Calculated properties

crystal  case  theory  remark  result
gaseous V(vinyl)Cl3  name: trichloro(vinyl)vanadium  G0W0@ωB97X-D3(BJ)//ωB97X-D3(BJ)  not checked against measurements  binding energy of occupied level 1 (counted from the highest, with levels of like energy grouped) 9.5 eV; binding energy of occupied level 2 (counted from the highest, with levels of like energy grouped) 10.8 eV; binding energy of occupied level 3 (counted from the highest, with levels of like energy grouped) 11.2 eV; binding energy of occupied level 4 (counted from the highest, with levels of like energy grouped) 11.5 eV; binding energy of occupied level 5 (counted from the highest, with levels of like energy grouped) 12.1 eV; binding energy of occupied level 6 (counted from the highest, with levels of like energy grouped) 12.5 eV
gaseous PhSH  name: benzenethiol  G0W0@ωB97X-D3(BJ)//ωB97X-D3(BJ)  -  binding energy of occupied level 1 (counted from the highest, with levels of like energy grouped) 8.4 eV; binding energy of occupied level 2 (counted from the highest, with levels of like energy grouped) 9.4 eV; binding energy of occupied level 3 (counted from the highest, with levels of like energy grouped) 10.8 eV; binding energy of occupied level 4 (counted from the highest, with levels of like energy grouped) 12.0 eV; binding energy of occupied level 5 (counted from the highest, with levels of like energy grouped) 12.5 eV; binding energy of occupied level 6 (counted from the highest, with levels of like energy grouped) 13.0 eV
gaseous WF3  name: tungsten trifluoride  G0W0@ωB97X-D3(BJ)//ωB97X-D3(BJ)  not checked against measurements; a ground state's spin is unsure  binding energy of occupied level 1 (counted from the highest, with levels of like energy grouped) 9.0 eV; binding energy of occupied level 2 (counted from the highest, with levels of like energy grouped) 10.0 eV; binding energy of occupied level 3 (counted from the highest, with levels of like energy grouped) 15.3 eV; binding energy of occupied level 4 (counted from the highest, with levels of like energy grouped) 15.6 eV; binding energy of occupied level 5 (counted from the highest, with levels of like energy grouped) 16.2 eV; binding energy of occupied level 6 (counted from the highest, with levels of like energy grouped) 16.8 eV
gaseous MnOBr  name: bromooxomanganese  G0W0@ωB97X-D3(BJ)//ωB97X-D3(BJ)  not checked against measurements; spin-contaminated  binding energy of occupied level 1 (counted from the highest, with levels of like energy grouped) 10.3 eV; binding energy of occupied level 2 (counted from the highest, with levels of like energy grouped) 10.7 eV; binding energy of occupied level 3 (counted from the highest, with levels of like energy grouped) 10.9 eV; binding energy of occupied level 4 (counted from the highest, with levels of like energy grouped) 11.2 eV; binding energy of occupied level 5 (counted from the highest, with levels of like energy grouped) 11.5 eV; binding energy of occupied level 6 (counted from the highest, with levels of like energy grouped) 11.8 eV
gaseous MgMe(OH)  name: hydroxo(methyl)magnesium  G0W0@ωB97X-D3(BJ)//ωB97X-D3(BJ)  -  binding energy of occupied level 1 (counted from the highest, with levels of like energy grouped) 9.8 eV
gaseous GaCl2(NH2)  name: amidodichlorogallium  G0W0@ωB97X-D3(BJ)//ωB97X-D3(BJ)  -  binding energy of occupied level 1 (counted from the highest, with levels of like energy grouped) 10.6 eV
gaseous CF3COF  name: trifluoroacetyl fluoride  G0W0@ωB97X-D3(BJ)//ωB97X-D3(BJ)  -  binding energy of occupied level 1 (counted from the highest, with levels of like energy grouped) 13.2 eV; binding energy of occupied level 2 (counted from the highest, with levels of like energy grouped) 15.2 eV; binding energy of occupied level 3 (counted from the highest, with levels of like energy grouped) 15.6 eV; binding energy of occupied level 4 (counted from the highest, with levels of like energy grouped) 16.3 eV; binding energy of occupied level 5 (counted from the highest, with levels of like energy grouped) 16.9 eV; binding energy of occupied level 6 (counted from the highest, with levels of like energy grouped) 17.8 eV
gaseous Ge(hmds)2  name: bis(bis(trimethylsilyl)amido)germanium  G0W0@ωB97X-D3(BJ)//ωB97X-D3(BJ)  -  binding energy of occupied level 1 (counted from the highest, with levels of like energy grouped) 8.0 eV; binding energy of occupied level 2 (counted from the highest, with levels of like energy grouped) 9.1 eV; binding energy of occupied level 3 (counted from the highest, with levels of like energy grouped) 9.4 eV; binding energy of occupied level 4 (counted from the highest, with levels of like energy grouped) 10.3 eV; binding energy of occupied level 5 (counted from the highest, with levels of like energy grouped) 10.6 eV; binding energy of occupied level 6 (counted from the highest, with levels of like energy grouped) 10.8 eV
gaseous HfMeCl2  name: dichloro(methyl)hafnium  G0W0@ωB97X-D3(BJ)//ωB97X-D3(BJ)  not checked against measurements  binding energy of occupied level 1 (counted from the highest, with levels of like energy grouped) 7.6 eV; binding energy of occupied level 2 (counted from the highest, with levels of like energy grouped) 10.5 eV; binding energy of occupied level 3 (counted from the highest, with levels of like energy grouped) 12.1 eV; binding energy of occupied level 4 (counted from the highest, with levels of like energy grouped) 12.3 eV; binding energy of occupied level 5 (counted from the highest, with levels of like energy grouped) 12.8 eV; binding energy of occupied level 6 (counted from the highest, with levels of like energy grouped) 13.6 eV
gaseous SbH2I  name: dihydridoiodoantimony  G0W0@ωB97X-D3(BJ)//ωB97X-D3(BJ)  -  binding energy of occupied level 1 (counted from the highest, with levels of like energy grouped) 9.3 eV
gaseous GeF3Cl  name: chlorotrifluorogermane  G0W0@ωB97X-D3(BJ)//ωB97X-D3(BJ)  -  binding energy of occupied level 1 (counted from the highest, with levels of like energy grouped) 13.6 eV; binding energy of occupied level 2 (counted from the highest, with levels of like energy grouped) 15.2 eV; binding energy of occupied level 3 (counted from the highest, with levels of like energy grouped) 15.9 eV; binding energy of occupied level 4 (counted from the highest, with levels of like energy grouped) 16.4 eV; binding energy of occupied level 5 (counted from the highest, with levels of like energy grouped) 17.4 eV; binding energy of occupied level 6 (counted from the highest, with levels of like energy grouped) 17.9 eV
gaseous SnCl3(OMe)  name: trichloro(methoxo)tin  G0W0@ωB97X-D3(BJ)//ωB97X-D3(BJ)  -  binding energy of occupied level 1 (counted from the highest, with levels of like energy grouped) 11.3 eV
gaseous Ir(hfac)(C2H4)2  name: bis(ethylene)(hexafluoroacetylacetonato)iridium  G0W0@ωB97X-D3(BJ)//ωB97X-D3(BJ)  not checked against measurements  binding energy of occupied level 1 (counted from the highest, with levels of like energy grouped) 7.9 eV; binding energy of occupied level 2 (counted from the highest, with levels of like energy grouped) 8.6 eV; binding energy of occupied level 3 (counted from the highest, with levels of like energy grouped) 9.2 eV; binding energy of occupied level 4 (counted from the highest, with levels of like energy grouped) 9.3 eV; binding energy of occupied level 5 (counted from the highest, with levels of like energy grouped) 10.2 eV; binding energy of occupied level 6 (counted from the highest, with levels of like energy grouped) 10.6 eV
gaseous GaCl(NH2)2  name: diamidochlorogallium  G0W0@ωB97X-D3(BJ)//ωB97X-D3(BJ)  -  binding energy of occupied level 1 (counted from the highest, with levels of like energy grouped) 9.8 eV
gaseous SnH  name: tin monohydride  G0W0@ωB97X-D3(BJ)//ωB97X-D3(BJ)  not checked against measurements  binding energy of occupied level 1 (counted from the highest, with levels of like energy grouped) 7.2 eV; binding energy of occupied level 2 (counted from the highest, with levels of like energy grouped) 9.5 eV; binding energy of occupied level 3 (counted from the highest, with levels of like energy grouped) 9.8 eV; binding energy of occupied level 4 (counted from the highest, with levels of like energy grouped) 14.6 eV; binding energy of occupied level 5 (counted from the highest, with levels of like energy grouped) 15.3 eV
gaseous MoCl2(PMe3)  name: dichloro(trimethylphosphine)molybdenum  G0W0@ωB97X-D3(BJ)//ωB97X-D3(BJ)  not checked against measurements  binding energy of occupied level 1 (counted from the highest, with levels of like energy grouped) 7.4 eV; binding energy of occupied level 2 (counted from the highest, with levels of like energy grouped) 7.6 eV; binding energy of occupied level 3 (counted from the highest, with levels of like energy grouped) 8.3 eV; binding energy of occupied level 4 (counted from the highest, with levels of like energy grouped) 8.7 eV; binding energy of occupied level 5 (counted from the highest, with levels of like energy grouped) 10.4 eV; binding energy of occupied level 6 (counted from the highest, with levels of like energy grouped) 10.7 eV